Calculated properties

* reaction Co(iPr-dad)2(g) + 2/3 Si3H8(g) → CoSi2(s) + 8/3 CH3CCH(g) + 2 CH3CN(g) + C2H4(g) + 2 HCN(g) + 22/3 H2(g), iPr-dad: 1,4-diisopropyl-1,4-diazabutadiene: rev-vdW-DF2 (remark: this method missed its lab check, putting depositions too far uphill) electronic energy change of the reaction, ΔE 10.55 eV, Gibbs free energy change at 200 °C for gaseous reactants and products each at 1 bar -0.49 eV, Gibbs free energy change at 300 °C for gaseous reactants and products each at 1 bar -2.42 eV, Gibbs free energy change at 400 °C for gaseous reactants and products each at 1 bar -4.36 eV
* ZnS (F-43m), sessile Lomer edge dislocation, Burgers vector 1/2⟨110⟩, line along ⟨110⟩, glide plane (001), lowest core structure found, dipole array with cores 19 Å apart: dielectric-dependent r2SCAN hybrid on r2SCAN geometries (remark: not checked against measurements; the crystal between the cell's cores is strongly sheared) average dislocation energy per unit length for the sulfur and zinc cores, core and elastic terms included 1.207 eV/Å
* alpha-quartz SiO2, Na in an interstitial position, net spin 1 μB at charge 0 and 0 μB at charge -1, in a metastable form at charge 0: DFT (r2SCAN) (remark: one charge is never the lowest (negative U); such values missed their lab check) Franck–Condon shift dFC in charge state 0, from the geometry of charge state -1 2.56 eV, Franck–Condon shift dFC in charge state -1, from the geometry of charge state 0 2.23 eV
* the reaction CH3N* → CH3* + N* on Mo(321): RPBE//rev-vdW-DF2 activation energy (Ea) relative to the adsorbed reactant state 1.67 eV
* HfO2 (Pca21), vacancy of O next to a vacancy of O, in its lowest form at each charge: hybrid DFT (HSE06) (remark: its two charges lie on unlike sites or axes; not checked against measurements) (−2/−4) charge transition level above the VBM 5.40 eV
* AlN (wurtzite), B content 12.5% of cation sites, stress-free, one quasi-random Al42B6N48 cell, lowest unconstrained path found for polarization reversal in 48 formula units: HSE06 on r2SCAN+rVV10 geometries (remark: not checked against measurements) transition-state energy for polarization switching, relative to the initial polar state 78.2 meV per formula unit
* clean tungsten (110) surface, reaction Hf(NMe2)4 → C8H23HfN4* + H* (by C-H scission; Hf(NMe2)4 = tetrakis(dimethylamido)hafnium) at a full inhibitor layer of benzenethiol (bound by PhSH → C6H5* + S* + ½ H2; 2.0 per nm²), 1.48 nm² cell, gas at 10 Pa: transition-state theory on r2SCAN+rVV10 (remark: not checked against measurements; a product has no bond to the surface, and might desorb; an unconfirmed saddle; assumes that the H is carried off; with estimated vibrations) log10 of the net rate per site in s⁻¹ at 150 °C, ignoring competing reactions 0.4, log10 of the net rate per site in s⁻¹ at 250 °C, ignoring competing reactions -1.0, log10 of the net rate per site in s⁻¹ at 350 °C, ignoring competing reactions -1.9
* atomic hydrogen on cubic fluorite PtAl2(110) at a coverage of one adatom per cell, 148 Å² surface cell: LAK + Boltzmann transport (remark: the same calculation in r2SCAN missed its lab check on pure metals) diffusivity of surface scattering, 1 - p (0 if perfectly specular) 0.481, surface-scattering contribution to the resistivity–thickness product per surface, thick-film limit, averaged over current directions 7.00 μΩ cm nm, surface-scattering contribution to the resistivity–thickness product per surface, thick-film limit, current along [1-10] 6.10 μΩ cm nm, surface-scattering contribution to the resistivity–thickness product per surface, thick-film limit, current along [001] 7.89 μΩ cm nm, defect cross-section for diffuse scattering 18.5 Å², Δ(ρt)/nd with nd in nm⁻² (clean surface as reference) 2.69 μΩ cm nm
* Rh(111) with 4.0 F/nm² on the terrace, etch step *RhF + *F → RhF2(g) (the Rh is an adatom, and takes F from the terrace), 0.99 nm² cell: RPBE//r2SCAN+rVV10 (remark: not checked against measurements; its electronic state is in doubt; r2SCAN+rVV10's magnetism here may be an artefact) surface reaction energy before product desorption -0.19 eV, E_rxn to the adsorbed product (lowest-energy configuration found) -0.31 eV
* iPrOH adsorbed on Si(100)-(2×1), with one Cl on each dimer atom, coverage 0.85 per nm², intact: r2SCAN+rVV10 adsorption-induced deformation energy of the surface 0.00 eV, adsorbate deformation energy 0.00 eV, adsorbate-surface interaction energy relative to the deformed fragments -0.29 eV, Ec^nl contribution to E_ads -0.18 eV
* N2H4(ads) → NH2NH(ads) + H(ads) on MeCp-covered Ir(111) (1.2 MeCp/nm²), 1.61 nm² cell: r2SCAN+rVV10//rev-vdW-DF2 (remark: the same calculation in rev-vdW-DF2 missed its lab check on clean surfaces' barriers; the clean surface's cell may differ in width) coverage-induced shift of the transition-state energy from its clean-surface value, both relative to the gas phase 0.33 eV
* diamond-cubic Ge (Fd-3m), substitutional F atom: hybrid DFT (HSE06) (remark: an unsure finite-size correction; spin-orbit coupling matters here, and is left out; a charge may not be stable; this method missed its lab check) (+1/0) charge transition level above the VBM 0.03 eV, (+1/0) charge transition level below the CBM 0.73 eV
* polar orthorhombic (Pca21) HfO2 with Ce on 12.5% of the cation sites, (111) film at +2% biaxial strain, one quasi-random Hf28Ce4O64 cell: DFT (r2SCAN) (remark: not checked against measurements) tr(ε^S)/3 (static, relative) 27.4, static dielectric constant normal to the film at fixed strain 25.1, mean optical dielectric constant 4.99, static dielectric constant for E ∥ a (long axis), clamped cell 22.6, clamped static relative permittivity along b 29.5, static dielectric tensor component ε33 at fixed strain, with 3 along the polar axis c 30.0
* amorphous ternary oxide containing gallium and zinc in a mole ratio of 2 to 1, Zn atom (neighbours O at 1.87, 1.91, 2.08 and 2.10 Å; nearest metal Ga at 2.68 Å; 2.24 Å from the defect) at interstitial H (charge +1; as a hydroxyl; nearest metals Zn at 2.2 Å, Zn at 2.4 Å, Zn at 2.5 Å, Ga at 2.7 Å and Zn at 2.9 Å): DFT (r2SCAN) (remark: such values missed their lab check; a learned potential made the glass) ⁶⁷Zn NQCC (C_Q) -35.2 MHz, η (EFG) 0.59
* pristine (100) surface of TiN, bis(ethylcyclopentadienyl)ruthenium adsorbed on a full inhibitor layer of trichloro(propyl)silane (bound by Si(nPr)Cl3 → SiC3H7Cl2* + Cl*; 1.7 per nm²), less one molecule per cell,, 1.78 nm² cell: r2SCAN+rVV10 closest approach of the molecule's C to any surface Ti atom 2.70 Å, Δz of the precursor's Ru from the undisturbed layer's top heavy atom, positive above it -1.1 Å, net molecular charge in the adsorbed state (Bader partitioning) 0.02 e
* gas-phase dissociative ionization e⁻ + InHMeCl → InHMe + Cl⁺ + 2 e⁻: B2GP-PLYP-D3(BJ)//ωB97X-D3(BJ) (remark: not checked against measurements) thermochemical threshold at 0 K 17.13 eV
* wurtzite ZnO with Cd on 8.33% of the cation sites, stress-free, one quasi-random Zn44Cd4O48 cell: DFT (r2SCAN) (remark: the same calculation in r2SCAN+rVV10 missed its lab check) high-frequency relative permittivity ε∞ perpendicular to c 4.52, high-frequency dielectric constant parallel to the c axis 4.58
* Sr2GeN2 (Cmce), r2SCAN structure, axes a < b < c: r2SCAN + Boltzmann transport with a constant relaxation time (remark: this method missed its lab check on Hall coefficients for a constant mean free path; its Fermi surface is small, so slight doping could change this greatly; the mean Hall coefficient's sign depends on the scattering that is assumed; so anisotropic that a polycrystal's value can lie far from the mean) ordinary RH at 295 K (H ∥ a, low-field limit, negative if electron-like) 264 ×10⁻¹⁰ m³/C, ordinary Hall coefficient for B ∥ b and ωcτ ≪ 1 at 295 K (RH < 0 for electrons) 30.8 ×10⁻¹⁰ m³/C, weak-field ordinary Hall constant at 295 K for a c-axis field (positive if hole-like) -146 ×10⁻¹⁰ m³/C, ordinary Hall coefficient R0 in the weak-field limit at 295 K, averaged over directions (negative for electron-like carriers) 49.7 ×10⁻¹⁰ m³/C
* SiMe3(NMe2) adsorbed on fluorinated α-Al2O3(0001), with 15.3 bridging F per nm², coverage 0.73 per nm², intact: ωB97M-V//r2SCAN+rVV10 (remark: not checked against measurements) adsorption energy (negative if bound) -0.54 eV
* first intermediate in the aqueous cleavage of the Ge-Si bond of Ge(OH)2F-SiH3 (a cluster model of SiGe) by F⁻, 3 further explicit waters, etchant at 1 mol/L, associative path; at this point: adduct: ωB97M-V/SMD//B3LYP-D4 Wiberg bond index (WBI) for the Ge-Si bond to the departing group 0.91, q_IAO(central Ge) 1.38 e, net atomic charge of the leaving Si from IAO population analysis 0.41 e
* aqueous-phase reaction between H2O2 and GeH(OH)2(GeH3) forming H2O and GeH(OH)2(OGeH3), undissociated molecules at 1 mol/L in pure water, no explicit solvent: PBE0-D3(BJ)/SMD//B3LYP-D4 (remark: checked against only a few measurements) change in Gibbs energy on reaction at 25 °C -357.1 kJ/mol
* InSb (F-43m), Be_In at the (111) intrinsic stacking fault, charge -1, relative to its site in the bulk on the polar fault's lower-energy side: r2SCAN (VASP) (remark: not checked against measurements; uncertain by about 0.005 eV from the potential step across the fault) E_site at d = 0.5 Å from the fault center (cation-face side, hexagonal layer) 0.058 eV, site energy E_site in hexagonal (ABA) stacking at a distance of 3.3 Å from the central plane of the fault in the anion-face direction 0.045 eV, site energy at 4.3 Å from the fault center toward the cation face (cubic stacking) 0.020 eV, site energy at 7.1 Å from the fault center toward the anion face (cubic stacking) 0.010 eV
* wurtzite Al0.75Sc0.25N with Si on 6.25% of the cation sites and compensating vacancies on 2.08% of the cation sites, (0001) film at -2% biaxial strain, one quasi-random Al32Sc12Si3N48 cell: DFT-PBEsol (remark: not checked against measurements) κ⊥ (static, perpendicular to c, fixed strain) 9.64, static relative permittivity εr along c at constant strain 12.24
* amorphous phase of In-Ga-Zn-O with 2:2:1 cation stoichiometry, Ga atom (bonded to 4 O at 1.82 to 1.91 Å) (the higher in coupling of 2 such), defect-free, quenched sample 6: LAK on r2SCAN geometries (remark: such values missed their lab check; a learned potential made the glass) nuclear quadrupole coupling constant C_Q of ⁷¹Ga 24.9 MHz